Simulation summary

Compound	Space group	Case	Theory	Remark	Result
monoclinic ordered Na0.5Li1.5BeTe0.5S1.5	Cm, No. 8	-	r2SCAN+rVV10	-	hole mass (harmonic mean over directions) 0.766 m_e
tetragonal ordered Mg0.5Cd0.5O	I-42d, No. 122	-	r2SCAN meta-GGA	-	hole mass (harmonic mean over directions) 1.022 m_e; energy relative to the R-3m structure 52.56 meV/atom
YRhTe	F-43m	-	r2SCAN meta-GGA	-	hole mass (harmonic mean over directions) 0.155 m_e
CuAgSi2N2O2	Pm	-	PBEsol+D3(BJ)	-	hole mass (harmonic mean over directions) 0.671 m_e
orthorhombic thallium gallium aluminum arsenide (TlGaAl3As5)	Imm2, No. 44	-	DFT-LDA	-	hole mass (harmonic mean over directions) 0.119 m_e
monoclinic ordered RbLiCdSe0.5S1.5	C2, No. 5	-	DFT (PBEsol)	-	hole mass (harmonic mean over directions) 0.631 m_e; shear modulus (Hill average) 13.63 GPa; Young's modulus (Hill average) 34.87 GPa; highest zone-centre vibration of the computed cell 361.4 cm⁻¹; energy of mixing from RbLiCdS2 and RbLiCdSe2 in the I-4m2 structure 2.575 meV/atom; Poisson's ratio (Hill average) 0.279
LiKSTe4	I-4	-	SCAN	-	hole mass (harmonic mean over directions) 0.842 m_e
monoclinic aluminum niobate	P2_1/c, No. 14	-	AM05	-	hole mass (harmonic mean over directions) 4.396 m_e
monoclinic Cs5F4H	C2/m, No. 12	-	DFT (PBEsol)	-	hole mass (harmonic mean over directions) 0.330 m_e
monoclinic ordered LiGaSe1.5Te0.5	C2, No. 5	-	EV93	-	hole mass (harmonic mean over directions) 0.521 m_e
monoclinic ordered KMgAs0.5P0.5	P2_1/m, No. 11	2/2 superlattice	LAK	doubtful	hole mass (harmonic mean over directions) 0.785 m_e
RbMg2BO3Br2	R32	-	r2SCAN meta-GGA	-	hole mass (harmonic mean over directions) 2.306 m_e
cubic Ba4O3Te	Pm-3m, No. 221	-	DFT (PBEsol)	-	hole mass (harmonic mean over directions) 0.440 m_e; shear modulus (Hill average) 28.75 GPa; Young's modulus (Hill average) 72.23 GPa; highest zone-centre vibration of the computed cell 222.6 cm⁻¹; Poisson's ratio (Hill average) 0.256; longitudinal speed of sound in a polycrystal 4.025 km/s
orthorhombic cesium thallium chloride (Cs2TlCl3)	Immm, No. 71	-	DFT (PBEsol)	doubtful	hole mass (harmonic mean over directions) 1.285 m_e
triclinic STeTl	P1, No. 1	-	r2SCAN meta-GGA	-	hole mass (harmonic mean over directions) 0.389 m_e
Ba3Y4O9	R-3	-	r2SCAN+rVV10	-	hole mass (harmonic mean over directions) 1.278 m_e
triclinic B2CaS6Si	P1, No. 1	-	r2SCAN meta-GGA	doubtful	hole mass (harmonic mean over directions) 1.081 m_e
rhombohedral ordered Ga0.5Al0.5BN2	R3m, No. 160	-	DFT (PBEsol)	-	hole mass (harmonic mean over directions) 0.634 m_e; shear modulus (Hill average) 136.4 GPa; Young's modulus (Hill average) 346.7 GPa; elastic constant C11 417.2 GPa; elastic constant C12 174.3 GPa
BaMgW2O8	I-4m2	-	DFT (PBEsol)	doubtful	hole mass (harmonic mean over directions) 2.021 m_e
tetragonal sodium gallium selenide (NaGaSe2)	I-42d, No. 122	-	r2SCAN meta-GGA	-	hole mass (harmonic mean over directions) 0.533 m_e; highest zone-centre vibration of the computed cell 254.5 cm⁻¹
hexagonal magnesium germanium nitride	P6_3/mmc, No. 194	-	SCAN	-	hole mass (harmonic mean over directions) 1.086 m_e
monoclinic GeHfO8Sn2	C2/m, No. 12	-	DFT (PBEsol)	-	hole mass (harmonic mean over directions) 1.594 m_e; shear modulus (Hill average) 98.91 GPa; Young's modulus (Hill average) 255.8 GPa; Poisson's ratio (Hill average) 0.293; longitudinal speed of sound in a polycrystal 6.753 km/s
rhombohedral Cd3GeI8	R-3m, No. 166	-	rVV10	-	hole mass (harmonic mean over directions) 1.030 m_e; shear modulus (Hill average) 9.00 GPa; Young's modulus (Hill average) 23.44 GPa; elastic constant C11 39.56 GPa; elastic constant C12 15.73 GPa; elastic constant C13 11.16 GPa
monoclinic strontium pyrophosphate	C2/m, No. 12	-	r2SCAN meta-GGA	doubtful	hole mass (harmonic mean over directions) 2.755 m_e